Computed values

Calculations on WCl₅ on unpassivated GaN(101̄0) (non-dissociative adsorption, θ = 1.01 nm⁻²) with r2SCAN+rVV10 (remark: not checked against measurements; at best metastable, as a reacted form is lower in r2SCAN+rVV10) yield an electronic adsorption energy ΔE_ads, exothermic negative of -4.40 eV.
Calculations on the Si–O bond-breaking reaction of H₃PO₄ with the tin silicate cluster Si(OH)₃-OSn(OH)₃ in water (associative pathway, 3 additional explicit waters, etchant concentration 1 mol/L) with ωB97M-V/C-PCM//B3LYP-D4 (remark: this method missed its lab check; the metal has fewer neighbors than in many solids, so may react far more easily than its film; the metal may hold too few waters; forms with a further bridge, which can be much lower, were left out) yield an effective activation Gibbs energy at 25 °C (maximum rise above the lowest preceding minimum, reactants included) of 62.2 kJ/mol and a log10(k_Eyring/s⁻¹) per bond at 25 °C with 1 mol/L etchant of 1.9.
Calculations on vacancy-mediated migration of Ag in IrSi (space group Pnma) (replacing silicon, paired with a silicon vacancy, b the shortest and c the longest axis) with optB86b-vdW on r2SCAN geometries (remark: not checked against measurements) yield a solute–vacancy binding energy (positive = attractive) of 0.47 eV.
Calculations on one Ne atom on free-standing single-layer 1H-MoS₂ with an opposite-face S divacancy of minimal separation with rev-vdW-DF2 on r2SCAN+rVV10 geometries (remark: r2SCAN+rVV10 missed its lab check on the few such cases measured) yield a physisorption energy (negative if bound) of -0.052 eV.
With harmonic transition-state theory on rev-vdW-DF2, we obtain for the reaction Zr(CH3O)(MeCp)2(CH3)* → Zr(CH3O)(MeCp)2(CH2)* + H* on Al-terminated D023-ZrAl3(110) (remark: this method missed its lab check on barriers) a log10(k_f/s⁻¹) at 200 °C of 7.1, a log10(k_f/s⁻¹) at 300 °C of 8.0, a log10(k_f/s⁻¹) at 400 °C of 8.7, a log10 k_b (s⁻¹ per site, unit coverages) at 300 °C of 1.6 and a log10 γ at 300 °C, γ = reaction probability per gas-surface collision of -1.2.
Calculations on the etch step (*O)Si(OH)3 + H2O(g) + H2O(g) → *OH + H2O(g) + Si(OH)4(g) (H2O breaking the last Si-O back bond, with a second H2O as the proton's relay; once the site has reacted with 2 H2O) on α-quartz SiO2(10-10) with 7.6 vicinal silanols per nm² (1.31 nm² cell) with HSE06-D3(BJ)//r2SCAN+rVV10 with a CCSD(T) cluster correction (remark: not checked against measurements; other bonds change too) yield a reaction energy from separated reactants to separated products of 1.00 eV and an energy change on forming the adsorbed products from the separated reactants of -0.69 eV.
With r2SCAN meta-GGA, we obtain for a-In-Hf-Zn-O (In:Hf:Zn = 3:1:2) containing an H_i defect (Δμ = 0 relative to ½H₂, E_F = CBM, sample 1 with 145 atoms) (remark: a learned potential made the glass; not checked against measurements) a minimum formation energy among the sites for charge +1 of -0.89 eV, a formation energy at the most stable site in charge state -1 (hydride only at charge -1) of 0.36 eV and a most-stable-site formation energy (charge -1, OH plus two adjacent trapped electrons) of -0.30 eV.
With r2SCAN meta-GGA, we obtain for an In atom (bonded to 6 O at 2.14 to 2.37 Å) in indium zinc oxide (amorphous, 1 In per 1 Zn) (quenched structure 6, no defects) (remark: such values missed their lab check, which had only other elements; a learned potential made the glass) a QCC C_Q for In-115 of -110 MHz and an electric field gradient asymmetry parameter of 0.36.